the reaction Rh(CH2CHCHCH2)(Cp)* → Rh(CH2CHCHCH)(Cp)* + H* on Rh(111) precovered with 5.7 NH per nm² (slab area 1.57 × 10⁻¹⁴ cm² per cell) was studied in rev-vdW-DF2 (remark: this method missed its lab check on clean surfaces' barriers; an adsorbate's ring lies on the surface, and has nearly left its metal; an adsorbed state may be short-lived), where its activation barrier from the adsorbed reactant equals 0.84 eV.

SiI2 adsorbed on Si-terminated Mo3Si(110) precovered with 14.8 N per nm² (slab area 1.35 × 10⁻¹⁴ cm² per cell) was studied in r2SCAN+rVV10//rev-vdW-DF2 (remark: the same calculation in rev-vdW-DF2 missed its lab check on clean surfaces; the surface itself rearranges; the layer rearranges into a lower form than its reference; an adsorbed state may be short-lived; the layer has a lower arrangement that the search missed; may include a further rebuilding of the surface), where its change in adsorption energy from the clean surface (positive if weaker) equals 2.12 eV.

An ordered monolayer of the carboxylic acid C7H5F9O2 (R-COOH → RCOO* + H*, R = 1H,1H,2H,2H-perfluorohexyl, H* on a surface anion) on bare rutile TiO2(110) (2.61 molecules per nm², 1 per cell) was studied in optB88-vdW on rev-vdW-DF2 geometries (remark: not checked against measurements; sensitive to the slab's thickness), where its reaction energy per molecule (from the uncoated surface and the gas, negative if favourable) equals -2.61 eV.

Within r2SCAN, V_O with 2 N substituted for 2 adjacent O near the amorphous SiO2/amorphous InGaZnO4 interface (model 2) (0.5 Å deep in a-InGaZnO4, measured from interface 2) (remark: one site in one model; the glass itself may hold the carrier; involves a charge at which two N have bonded as N2 or its anion; the defect moves or rebonds away from this site; an unsure charge correction; the same calculation in HSE06 missed its lab check) is found to have a transition level above valence band of amorphous InGaZnO4 (+6/+5) of 0.34 eV.

AlN (wurtzite), Sr content 25% and Sn content 25% of cation sites (zero pressure, single Al24Sr12Sn12N48 SQS realization, lowest switching path found with all atoms free to move independently, 48 f.u.) was studied in LDA (remark: not checked against measurements), where its switching barrier equals 43.1 meV per formula unit.

Substitutional phosphorus on the silicon site adjacent to substitutional phosphorus on the silicon site in sinoite (disilicon dinitride oxide) (charge -1, spin 1/2, about C1 symmetry, nucleus: Si with 1 O at 1.63 Å and 3 N at 1.70 to 1.74 Å, 3.8 Å from the atom with the most spin) was studied in PBEsol on HSE06 geometries (remark: this charge is never the stable one; the isotropic part lacks core polarization), where its isotropic ²⁹Si hyperfine coupling a equals -5.41 MHz and its axial ²⁹Si hyperfine coupling b (A∥ = a + 2b) equals -0.58 MHz.

Within RPBE//rev-vdW-DF2, the reaction Si3H8* → SiH3SiHSiH3* + H* on Si-terminated tetragonal MoSi2(112) precovered with 3.6 (Cp) per nm² (slab area 1.65 × 10⁻¹⁴ cm² per cell) (remark: the barrier may be too high, as the path starts above the reactants' lowest state; the layer rearranges into a higher form than its reference, and a lower one may exist; the search may have missed a lower arrangement of the layer; the reactant is unbound in this method, so this means little) is found to have an activation barrier from the adsorbed reactant of 2.27 eV.

Within r2SCAN, an O atom (bonded to 1 In and 3 Zn; 3.21 Å from the defect) at an O vacancy holding one H (charge +1; as H on metal; the missing O was bonded to 4 Zn; nearest metals Zn at 1.9 Å, Zn at 2.0 Å, Zn at 2.2 Å, Zn at 2.3 Å and Zn at 2.7 Å) in indium zinc oxide (amorphous, 1 In per 5 Zn) (remark: such values missed their lab check; a learned potential made the glass; the sign means little, as η is near 1) is found to have a quadrupole coupling C_Q of ¹⁷O of 2.49 MHz and a field-gradient asymmetry η of 0.93.

Within rev-vdW-DF2//r2SCAN+rVV10, the reaction O-H* + O-SiH3* → (O)2SiH2* + H2 (later ligand exchange; following O-H* + SiH3(NiPr2) → O-SiH3* + HNiPr2; the grafted Si is bonded to one O of the surface) on α-cristobalite SiO2(101) with 4.9 single silanols per nm² (1.63 nm² cell) (remark: r2SCAN+rVV10 missed its lab check on barriers) is found to have an activation barrier of 1.60 eV and a reverse barrier (from the adsorbed products) of 2.30 eV.

(0001)-oriented wurtzite-type AlN between Ru(0001) electrodes at zero bias (8 cation planes thick, hcp Ru strained to fit the film, abrupt single-domain model, with 1/3 H added for each outermost cation at its top interface, polarized toward the top interface) was studied in r2SCAN+rVV10 (remark: not checked against measurements), where its out-of-plane polarization in the film's middle as a share of the bulk's equals 100 %.

Ba+W co-substituted Hf0.5Zr0.5O2 with the tetragonal P42/nmc structure (cation-site fractions: 6.25% Ba, 6.25% W) (zero stress, one Hf14Zr14Ba2W2O64 special quasirandom structure (SQS)) was studied in r2SCAN+rVV10 (remark: the tetragonal cell is distorted, and is tetragonal only on average), where its mean Born effective charge of Ba equals 2.87 e, its mean Born effective charge of Hf equals 5.29 e, its mean Born effective charge of Zr equals 5.40 e, its mean Born effective charge of W equals 6.32 e and its mean Born effective charge of O equals -2.63 e.

Within RPBE + defect scattering theory, an added Al atom in RuAl (Pm-3m) (having taken the site of one Ru, which it pushed off) (remark: not checked against measurements; may not be converged with the cell's size; less reliable, as a host atom has left its site; may depend on the cell's size) is found to have a residual resistivity in the dilute limit of 21.7 μΩ cm per at.%.

Within rev-vdW-DF2, CH3I adsorbed on the Al/Cu-terminated (101) surface of θ-CuAl2 is found to have a C-H bond length within the adsorbate of 1.09 Å and a C-I bond length within the adsorbate of 2.19 Å.

An O atom (bonded to 1 In and 3 Zn; 3.30 Å from the defect) at interstitial H (charge -1; as a hydroxyl; nearest metals Zn at 2.5 Å, Zn at 2.6 Å, Zn at 2.6 Å, Ga at 2.7 Å and In at 2.7 Å) in a-InGaZnO (In:Ga:Zn = 2:1:3) was studied in LAK on r2SCAN geometries (remark: such values missed their lab check; a learned potential made the glass; it may ionize in a larger cell; metals trap two of the electrons, and in HSE06 such forms are almost never as stable as charge +1; the sign means little, as η is near 1), where its quadrupole coupling C_Q of ¹⁷O equals -2.01 MHz.

Substitutional calcium on the aluminum site adjacent to substitutional lithium on the aluminum site in aluminum nitride (charge -2, spin 1/2, about Cs symmetry, nucleus: Al with 4 N at 1.88 to 1.91 Å, 3.21 Å from the atom with the most spin) was studied in HSE06 (remark: the isotropic part lacks core polarization), where its principal ²⁷Al hyperfine value (smallest in size) equals 0.36 MHz, its principal ²⁷Al hyperfine value (middle in size) equals 0.42 MHz and its principal ²⁷Al hyperfine value (largest in size) equals 2.28 MHz.

Within r2SCAN on HSE06 geometries, an interstitial manganese atom in zinc blende Si0.5Ge0.5 (F-43m) (an ordered alloy, charge +1, spin 2, about C3v symmetry, nucleus: Si with 4 Ge at 2.39 to 2.46 Å and 1 Mn at 2.52 Å, 2.52 Å from the atom with the most spin, mean of 3 alike) (remark: the isotropic part lacks core polarization) is found to have an isotropic ²⁹Si hyperfine coupling a of 3.47 MHz and an axial ²⁹Si hyperfine coupling b (A∥ = a + 2b) of 1.17 MHz.

Within transition-state theory on RPBE with r2SCAN+rVV10's prefactor, a single Zr adatom at a close-packed step on vicinal Pt(100) (remark: the same calculation in r2SCAN+rVV10 missed its lab check on barriers; the adatom is metastable, as it's lower once it enters or rearranges the surface) is found to have a rate per path of hopping along the step's foot (25 °C) of 0.31 s⁻¹, a rate per path of hopping along the step's foot (100 °C) of 140 s⁻¹, a rate per path of hopping along the step's foot (250 °C) of 140000 s⁻¹ and a rate per path of hopping along the step's foot (400 °C) of 6.4e+06 s⁻¹.

Within PBEsol, Zr at the Mo/TiN coincidence phase boundary, (110) plane of Mo against the N-terminated (111) plane of TiN (areal solute density 1/0.98 nm⁻², commensurate 14:13 surface cells, θ = 0.8°, ε(TiN) = 0.2%, -2.7%) (remark: not checked against measurements; an idealized interface, with no sites tried inside the TiN) is found to have a segregation energy from a substitutional site in bulk Mo (negative if bound) (most stable site) of -1.30 eV.

A Hf atom (bonded to 4 Cl, and to O of the surface) of intact adsorbed HfCl4 on hydroxylated (0001) surface of wurtzite ZnO with 5.6 bridging OH groups per nm² (areal coverage of 0.92 per square nanometer) was studied in HSE06 ΔSCF on r2SCAN+rVV10 geometries (remark: not checked against measurements; the slab has an unscreened polarization field; a bond of the surface opens; less sure, as electrons probably drifted into a level that the hole pulls down; less sure for a transition metal in a compound), where its core-level Hf 4f7/2 binding-energy shift (relative to Hf bonded to 4 Cl in gaseous HfCl4) equals -4.09 eV.

Within r2SCAN-D4//ωB97X-D3(BJ), the gas-phase reaction EtCpRh(CO)2 + CH3SH → Rh(CH3S)(CO)2 + EtCpH (EtCpH: 1-ethylcyclopentadiene) (remark: the same calculation in ωB97M-V missed its lab check on activation energies; the saddle lies below the separated products; part of the path wasn't followed, so the barrier may be higher) is found to have an activation enthalpy at 298 K (from separated reactants, singlet path) of 43.0 kJ/mol.

Within r2SCAN with a full core hole, an O atom (neighbours Ga at 1.81 Å (which has 4 O), Ga at 1.85 Å (5 O), Ga at 1.96 Å (3 O); 2.5 Å from the defect) at an O vacancy (charge 0; the missing O was bonded to 2 Ga; nearest metals Ga at 1.4 Å, Ga at 1.6 Å, Ga at 2.7 Å, Ga at 3.6 Å and Ga at 3.6 Å) in Ga2O3 with an amorphous structure (1 eV line broadening, absolute energy scale set by the measured peak of ZnO) (remark: not checked against measurements; a learned potential made the glass) is found to have a peak cross-section of the O K-edge absorption (1st of 3 peaks) of 1.39 Mb, a peak cross-section of the O K-edge absorption (2nd of 3 peaks) of 0.99 Mb and a peak cross-section of the O K-edge absorption (3rd of 3 peaks) of 0.58 Mb.

Within r2SCAN molecular dynamics, the recoil ejection of CuCl from the surface of (100) surface of copper, initially bare, with 7.9 chlorine atoms added per square nanometer (whole CuCl group kicked away from the surface along its normal, ligands shared with neighbours included, 8 Cu-Cu, 1 Cu-Cl and 3 Cl-Cu surface bonds, Cu 1.66 Å below the topmost atom, 1.01 nm² slab cell at 0 K, single trajectory, 6.533 eV recoil) is found to have a greatest force pulling the CuCl back of 2.44 eV/Å, a rise of the CuCl at the greatest force of 0.710 Å, an angle of its flight from the normal (as the CuCl comes clear) of 17 degrees, a kinetic energy of its lateral motion (as the CuCl comes clear) of 0.06 eV, a kinetic energy of its rotation and vibration (as the CuCl comes clear) of 0.14 eV and a kinetic energy of the slab (as the CuCl comes clear) of 0.98 eV.

The band of the antisymmetric Si-C stretch of CH3 bonded to Si (mixed with the rock of CH3 bonded to Si; 2 modes per cell) at the reacting site after the step O-H* + SiMe3(NMe2) → O-SiMe3* + HNMe2 on hydroxylated (0001) surface of hexagonal La2O3 with 10.0 OH groups per square nanometer (computational cell 1.2 nm² in area) was studied in PBEsol (remark: one of several forms of this termination; the product may have lower forms), where its mean length of the stretching bonds equals 1.883 Å.

Ta on Zr's site next to interstitial O in monoclinic ZrO2 (P21/c) (charge 0, spin 1/2, about C1 symmetry, nucleus: Ta with 7 O at 1.94 to 2.31 Å, part of the defect, 3.73 Å from the atom with the most spin) was studied in DD-PBE0 on HSE06 geometries (remark: transition-metal guests' couplings missed their lab check; this charge is never the stable one; the isotropic part lacks core polarization), where its axial ¹⁸¹Ta hyperfine coupling b (A∥ = a + 2b) equals -0.21 MHz.

the reaction cyclo[C(CHCH3)CHCHCHCH]* → cyclo[C(CHCH2)CHCHCHCH]* + H* on Al-terminated Ni2Al3(10-11) was studied in harmonic transition-state theory on r2SCAN+rVV10//rev-vdW-DF2 (remark: the same calculation in rev-vdW-DF2 missed its lab check on barriers), where its log10 of the forward rate constant in s⁻¹ (200 °C) equals -0.6, its log10 of the forward rate constant in s⁻¹ (300 °C) equals 1.8, its log10 of the forward rate constant in s⁻¹ (400 °C) equals 3.5, its log10 of the backward rate constant in s⁻¹ (300 °C, per site at unit coverages) equals 0.1 and its log10 of the reaction probability per collision from the gas (300 °C) equals 0.0.

Within ωB97X-D3(BJ), the ligand-exchange reaction RhCl3 + Al(N(CH3)2)3 → Rh(N(CH3)2)Cl2 + Al(N(CH3)2)2Cl in the gas phase is found to have a Al-N distance (reacting bond in the second reactant) of 1.78 Å, a Al-N Mayer bond order (reacting bond in the second reactant) of 1.11 and a Hirshfeld charge on the Al in the second reactant of 0.58 e.

Within r2SCAN+rVV10, the reaction Ca-O + NH3 → Ca-NH2 + H-O of one molecule with one Ca-O bond in amorphous-phase CaMgSi2O6 (typical Ca–O bond of 2.36 Å, with 6 O around the attacked Ca and 1 Si, 1 Mg and 1 Ca on the leaving O, at angles of 104° and 129° to the bond) (remark: this method missed its lab check on reaction energies; a learned potential made the glass; other bonds change too; the search is unsure in glasses with a metal; the attacked bond doesn't fully break) is found to have a reaction energy (from the free gas and the empty glass, negative if favourable) of 1.72 eV.

the oxidation of the Si-Si linkage in SiH2(SiH3)-SiH3 (a molecular model of silicon) in aqueous media with H2O2 as the oxidant (1 further explicit water, etchant at 1 mol/L, an alternative to the lowest path found, one-step oxidation) was studied in ωB97M-V/C-PCM//B3LYP-D4 (remark: this method missed its lab check), where its Gibbs energy barrier at 25 °C (largest rise from the reactants or any minimum reached first) equals 151.9 kJ/mol.

The 12 O atoms (those within 4 Å of the defect) at an O vacancy (charge +2; the missing O was bonded to 1 In and 2 Ga; nearest metals Ga at 2.0 Å, In at 2.1 Å, In at 2.8 Å, Ga at 3.0 Å and Ga at 3.1 Å) in amorphous InGaZnO4 (cooled at 270 K/ps) was studied in r2SCAN (remark: not checked against measurements; a learned potential made the glass; without the cell's charged background, about 0.2 eV higher per unit of positive charge), where its mean initial-state O 1s binding-energy shift (relative to the same atoms without the defect) equals 0.22 eV.

An In atom (with a share of the trapped electrons; neighbours O at 2.14, 2.23, 2.23 and 2.54 Å; nearest metal Ga at 2.80 Å; 1.75 Å from the defect) at an O vacancy with one H 2.1 Å away (charge -1; as H on metal; the missing O was bonded to 2 In and 1 Ga; the metals nearest to the vacant site are Ga at 1.5 Å, In at 1.7 Å, In at 2.3 Å, Ga at 3.8 Å and In at 3.9 Å) in amorphous In-Ga-Zn oxide (In:Ga:Zn = 2:1:1) was studied in r2SCAN (remark: not checked against measurements; a learned potential made the glass; metals trap two of the electrons, and in HSE06 such forms are almost never as stable as charge +1; without the cell's charged background, about 0.2 eV higher per unit of positive charge; with the core hole its sign may differ), where its initial-state In 1s binding-energy shift (relative to its element's mean in the defect-free film) equals 0.30 eV and its initial-state In 1s binding-energy shift (relative to the same atom without the defect) equals 0.29 eV.

Within DD-PBE0 on HSE06 geometries, substitutional hafnium on the aluminum site adjacent to substitutional hafnium on the aluminum site in α-aluminum oxide (charge +1, spin 1/2, about D3 symmetry, nucleus: Hf with 6 O at 2.01 to 2.15 Å, part of the defect and with the most spin, mean of 2 alike) (remark: hardly checked against measurements for such a metal; the orbital term is left out, and may be large; the isotropic part lacks core polarization) is found to have an isotropic ¹⁷⁷Hf hyperfine coupling a of 17.0 MHz and an axial ¹⁷⁷Hf hyperfine coupling b (A∥ = a + 2b) of 4.87 MHz.

Ag impurity in molybdenum monocarbide (P-6m2) (chemical-potential range limited by precipitation of the pure elements or by vacancies forming spontaneously, without other compounds as competing phases) was studied in RPBE on r2SCAN geometries (remark: the same calculation in r2SCAN missed its lab check), where its equilibrium activation energy of diffusion by Mo vacancies, from its most stable site (Mo-rich) equals 7.99 eV and its equilibrium activation energy of diffusion by Mo vacancies, from its most stable site (C-rich) equals 7.63 eV.